Calculated properties

HfRuNiSi2 (space group No. 119); r²SCAN; density of states within about 0.2 eV of the Fermi energy 0.420 states/eV per atom
MgCdS2 (100) (space group No. 115), 18.3 Å film; HISS; calculated energy band gap 3.54 eV
YbRh2Si2 (space group No. 139), Si_Rh[0] center, 25-atom cell; OFR2; density of states within about 0.4 eV of the Fermi energy 0.405 states/eV per atom
CoPt5 (10-10) (space group No. 189), 8.2 Å film; HISS; E_vac − E_F 4.87 eV
ZrInSn (001) (space group No. 63), 10.4 Å film; HSE; calculated energy band gap 0.00 eV
Mg3ZnAl (space group C2/m), (001) surface, 8.3 Å film; r²SCAN; density of states within about 0.2 eV of the Fermi energy 0.367 states/eV per atom
PbSrHfS4 (space group No. 65); GGA-PBEsol (remark: doubtful); hole conductivity effective mass (directional harmonic mean) 0.947 mₑ
Pb6SnSSe6 (space group No. 8); HSE; calculated widest gap in the density of states around E_F 0.602 eV; calculated gap between the highest occupied and lowest unoccupied levels 0.602 eV
LaRuIrB2 (space group No. 119), Mn_Ru center, 20% Mn; rev-vdW-DF2; density of states within about 0.4 eV of the Fermi energy 0.483 states/eV per atom
K2PdS2 (space group No. 36), Pd_i[0] center, 30-atom cell, from the pure elements; PET-MAD-S 1.6 (machine-learned potential); formation energy E_f 1.13 eV
Ta2Mo3S5Se5 (space group No. 8); HISS; calculated energy band gap 0.00 eV
WN2 (space group No. 181); HSE; calculated lowest direct bandgap 1.773 eV
Co3Ni (space group No. 194); HSE (remark: doubtful: the cells may be in different spin or electronic states, so their differences needn't come from the stated change); net spin moment 1.54 Bohr magnetons per atom
UFeAs2 (space group P4/nmm); GGA-PBEsol; density of states within about 0.2 eV of the Fermi energy 1.494 states/eV per atom; spin polarization near E_F 21.43 %; maximum site-projected spin moment 0.412 μB
fergusonite LuNbO4 (space group C2/c), Ru substituting for Nb, 25% Ru; GGA-PBEsol; calculated gap between the highest occupied and lowest unoccupied levels 0.032 eV
LaTaN2O (space group No. 26), V_Ta[0] center, 40-atom cell; GGA-PBEsol (remark: doubtful: the moment doesn't fit the electron count, so bands are partly filled on this k-mesh); total magnetic moment per cell 3.558 μB; maximum site-projected spin moment 0.579 μB